Calculations on the gas-phase dissociative electron attachment e⁻ + Ga(NHMe) → Ga + NHMe⁻ with ωB97M-V//ωB97X-D3(BJ) (remark: not checked against measurements) yield a 0 K thermochemical threshold energy of 2.92 eV. Calculations on the gas-phase dissociative electron attachment e⁻ + SnF4(NHMe2) → SnF4⁻ + HNMe2 with PBE0-D3(BJ)//ωB97X-D3(BJ) (remark: not checked against measurements) yield a 0 K thermochemical threshold energy of -1.08 eV.